Computed values

ZrPtGa [P-62m]
functional: hybrid DFT (HSE06)
remark: not checked against measurements; the lattice has imaginary phonons at 295 K in one or more functionals
A_FS (sum of spin-up and spin-down): 11.0 Å⁻²
⟨v_F⟩: 6.93 ×10⁵ m/s
DOS at E_F: 0.176 states/(eV atom)

Ag2Ca [Imma]
functional: r2SCAN with spin–orbit coupling
remark: not checked against measurements
A_FS (sum of spin-up and spin-down): 19.9 Å⁻²
⟨v_F⟩: 8.55 ×10⁵ m/s
DOS at E_F: 0.346 states/(eV atom)